Calculated properties

| Formula | Symmetry | System | Theory | Remark | ²⁷Al isotropic hyperfine coupling constant [MHz] | ²⁷Al anisotropic hyperfine constant b (A∥ = a + 2b) [MHz] |
|---|---|---|---|---|---|---|
| wurtzite aluminum nitride | P63mc, #186 | (v_{Al} + v_{N}) complex, charge +1, spin 1/2, about C1 symmetry, nucleus: Al with 4 N at 1.88 to 1.90 Å, 4.62 Å from the atom with the most spin | HSE06 hybrid DFT | the isotropic part lacks core polarization | 5.26 | 1.02 |
| θ-alumina | - | v_{Al}, charge -2, spin 1/2, on the Al site with 4 O at a mean 1.77 Å, about Cs symmetry, nucleus: Al with 6 O at 1.84 to 1.96 Å, part of the defect, 3.55 Å from the atom with the most spin | DD-PBE0 on HSE06 geometries | the isotropic part lacks core polarization | -0.30 | 0.45 |